Within r2SCAN+SOC, HfTiNbN3 (P3m1) (remark: doubtful: it includes the strain energy of another functional's geometry) is found to have an E_form of -1.6 eV/atom.